Computed values

Q: What does harmonic transition-state theory on RPBE//rev-vdW-DF2 give for dissociation of adsorbed Ru(cyclo[CCHCHCHCHCH]) into Ru* and cyclo[CCHCHCHCHCH]* on Ru(0001)?
A: The log10 of the forward rate constant in s⁻¹ at 200 °C is 9.0, the log10 of the forward rate constant in s⁻¹ at 300 °C is 9.7, the log10 of the forward rate constant in s⁻¹ at 400 °C is 10.2 and the base-10 logarithm of the per-site reverse rate constant in s⁻¹ at 300 °C and unit coverages is 10.0.

Task: estimate the harmonic transition-state theory on r2SCAN+rVV10//rev-vdW-DF2 result for the reaction SiHCH3* → SiCH3* + H* on Mo(110) (remark: the same calculation in rev-vdW-DF2 missed its lab check on barriers; the saddle is mainly another motion than the bond's breaking).
Answer: log10 of the forward rate constant in s⁻¹ at 200 °C 9.9, log10 of the forward rate constant in s⁻¹ at 300 °C 10.4, log10 of the forward rate constant in s⁻¹ at 400 °C 10.7 and base-10 logarithm of the per-site reverse rate constant in s⁻¹ at 300 °C and unit coverages 6.6